First-principles data

compound & system & theory & remark & E$_{DW}$ [mJ/m²] & barrier to translate the whole wall by one step with each O remaining in its original cation tetrahedron [mJ/m²] \\
\hline
180° DW on (010) in o-ZrO$_{2}$ (Pca21) & with the tetragonal pattern reversed and the polar layers shifted by half a cell, at -1% biaxial strain across the polar axis & HSE06 on r2SCAN+rVV10 geometries & not checked against measurements; the cell's two walls differ & 274.7 & 347.7 \\
180° DW on (100) in o-HfO$_{2}$ (Pca21) & tetragonal mode not reversed, polar layers shifted ½ cell, strain ⊥ P: -3% along a, 0% along b & LDA on r2SCAN+rVV10 geometries & not checked against measurements; the cell's two walls differ & 497.8 & 31.8 \\